Calculated properties

formula & space group & case & functional & remark & result \\
\hline
trigonal CdMg5S6 & P3m1 & - & r2SCAN & - & bulk modulus 61 GPa \\
monoclinic ordered GeSe0.25Te0.75 & Pm & +0.8% strain applied along the [100] axis & r2SCAN+rVV10 & doubtful: the gap is so narrow that the bands may be inverted & mean electron effective mass 0.29 m_e \\
orthorhombic Ti3NbSi2 & Cmme & - & PBEsol & - & calculated band gap 0.0 eV \\
tetragonal Pb2ZrSnO6 & P4/mmm & - & r2SCAN & - & density 8.537 g/cm³; mean distance to the nearest neighbour 2.216 Å; lattice constant a 4.134 Å; lattice constant c 8.197 Å; mean distance from the Zr site to its 6 nearest neighbours 2.072 Å \\
orthorhombic VCo5Ga6 & Immm & - & PET-OMat-S (machine-learned potential) & without LO-TO splitting & highest zone-center phonon frequency 288 cm-1 \\
tetragonal ordered W0.5Mo0.5Co & P4/mmm & - & PBEsol & - & elastic Debye temperature 461.9 K \\
Au2N4TeSe & P-1 & P-1 order with 100% unlike pairs & r2SCANh & doubtful: it includes the strain energy of another functional's geometry & energy relative to the P1 order 1.316 meV/atom \\
orthorhombic Li9BiSb2 & Immm & under biaxial strain of +1.5% in the (001) plane & HSE06 & doubtful & mean electron effective mass 0.33 m_e \\